Computed values

## NO_ads → N_ads + O_ads on the (111) surface of molybdenum
rev-vdW-DF2 results
N-O bond length in the transition state (breaking bond): 1.64 angstrom
rigid-slab imaginary frequency at the first-order saddle point, given as a positive number: 464 cm⁻¹
q_ads(TS), net Bader charge: -1.57 e
ZPE correction to Ea,fwd: -0.03 eV

## fully strained (unrelaxed in-plane) epitaxial Rh layer on Fe(100), 2-layer film
r²SCAN+rVV10 results
vacuum level relative to the Fermi level: 4.80 eV
shortest bond from the contact layer to a substrate Fe atom: 2.56 angstrom
average Bader charge of the first-layer atoms: -0.32 e
surface-layer spin moment per atom, magnitude, from Hirshfeld analysis: 1.45 μB
Ed − EF of the surface layer: -1.73 eV

## Ru(0001) (clean surface), reaction Ru(tmm)(CO)3 → Ru(tmm)(CO)2* + CO* (Ru(tmm)(CO)3 = tricarbonyl(trimethylenemethane)ruthenium) at a full inhibitor layer of trimethylamine (bound by NMe3 → C3H8N* + ½ H2; 3.2 per nm²), 1.57 nm² periodic slab model
r²SCAN+rVV10 results
remark: other bonds change too; the inhibitors move aside, over an unknown barrier
Bader net atomic charge of the reacting C at the saddle point: 0.59 e

## Dy2O3 (space group Ia-3), interstitial N
DD-RSH-CAM results
remark: a lower state may be missing; a further charge may be stable; this method missed its lab check
highest stable defect charge state: 3 e

## amorphous phase of TiO₂, reaction Ti-O + H2 → Ti-H + H-O of one molecule with one Ti-O bond, lowest among the bonds of this kind examined
rev-vdW-DF2 on r²SCAN+rVV10 geometries results
remark: the same calculation in r2SCAN+rVV10 missed its lab check on reaction energies; a learned potential made the glass; the search is unsure in glasses with a metal; reducing the cations instead may be far more favourable; the attacked bond doesn't fully break
ΔEr with respect to the isolated gas molecule and the empty glass host (exothermic if < 0): 0.50 eV

## native-oxide model for ruthenium consisting of a disordered RuO₂ layer on Ru(0001) with 3.8 OH per square nanometre, H2 adsorbed, 1.57 nm² periodic slab model
r²SCAN+rVV10 results
remark: one patch of a glass that a learned potential made
minimum interatomic distance between H of the adsorbed molecule and Ru of the substrate surface: 1.98 angstrom
largest relative increase in intramolecular H–H bond length on adsorption: 6 %
Bader charge of the adsorbate: 0.08 e

## Cl impurity at the Σ5 (310)[001] symmetric tilt grain boundary in face-centered cubic Cu, solute coverage of one atom per 0.81 nm²
RPBE results
remark: only its sign in r2SCAN was checked against measurements
Rice-Wang strengthening energy per solute atom (positive = strengthening, negative = embrittling), solute left at its as-cleaved site: -2.44 eV

## an isolated pair of neutral N and Ba atoms, lowest electronic state found, head-on collision, by centre-of-mass energy
scalar-relativistic CCSD(T) results
remark: not checked against measurements
distance of closest approach at 1 eV: 1.575 angstrom
distance of closest approach at 3 eV: 1.491 angstrom
distance of closest approach at 10 eV: 1.336 angstrom
distance of closest approach at 30 eV: 1.151 angstrom
distance of closest approach at 100 eV: 0.918 angstrom
distance of closest approach at 300 eV: 0.682 angstrom